Computed values

r²SCAN run on TiTaFe2 in P4/mmm, #123 finished: unsigned quadrupole coupling constant (QCC) of Ta = 276 MHz, highest-frequency Ta NQR line = 59.2 MHz, principal component of the electric field gradient at the iron site = -0.52 ×10²¹ V/m², (V_xx − V_yy)/V_zz at the Fe site = 0.56
r²SCAN run on Ta4Nb4Pt in I4/mmm, #139 finished: unsigned quadrupole coupling constant (QCC) of Nb = 40.0 MHz, highest-frequency Nb NQR line = 6.66 MHz
r2SCAN+rVV10 run on GeS2 in P42/nmc finished: unsigned quadrupole coupling constant (QCC) of S = 34.0 MHz, highest-frequency S NQR line = 17.7 MHz
r²SCAN run on HfPtAl in P-62m, #189 finished: unsigned quadrupole coupling constant (QCC) of Al = 1.86 MHz, highest-frequency Al NQR line = 0.503 MHz